First-principles data

With r²SCAN+rVV10, we obtain for bis(ethylbenzene)molybdenum adsorbed on a full inhibitor layer of bis(dimethylamino)dimethylsilane (bound by SiMe2(NMe2)2 → SiC6H17N2* + ½ H2; 2.0 per nm²), less one molecule per cell, on clean Mo(110) surface (A = 1.54 nm² per cell) a closest Mo···Mo contact between the adsorbed molecule and the surface of 2.39 Å, a z-position of the precursor Mo relative to the top heavy atom of the undisturbed layer of -2.8 Å and a net Bader charge on the adsorbed molecule of -0.47 e.